| Compound | Symmetry | Theory | Result |
|---|---|---|---|
| NaCu2MnBr6 | C2/c | r²SCAN+U+rVV10 | Cu magnetic moment -0.27 μ_B; Mn magnetic moment 4.45 μ_B |
| Pu2HgF7 | P-1 | r²SCAN+U | Pu magnetic moment 4.00 μ_B |